Computed values

InSbTe$_{3}$ (R3m); LDA; electronic DOS in a window of about ±0.4 eV centered on the Fermi energy 0.274 states/eV per atom